[r²SCAN] AlB2-type NbB₂, dilute solid solution of yttrium: heat of solution of Y on Nb's site = -1.15 eV, heat of solution of Y on Nb's site at saturation = 0.47 eV, change of volume by one atom of Y on Nb's site = 6.3 Å³
[r²SCAN] NbGa3 (I4/mmm), dilute Y solute: heat of solution of Y on Nb's site = -1.29 eV, heat of solution of Y on Nb's site at saturation = 1.07 eV, change of volume by one atom of Y on Nb's site = 12.0 Å³, binding energy of Y on Nb's site with a vacancy = -0.22 eV
[r²SCAN] Nb₂C (P3̄m1), dilute solid solution of yttrium: heat of solution of Y on Nb's site = 1.39 eV, heat of solution of Y on Nb's site at saturation = 1.39 eV, change of volume by one atom of Y on Nb's site = 7.3 Å³, binding energy of Y on Nb's site with a vacancy = 0.76 eV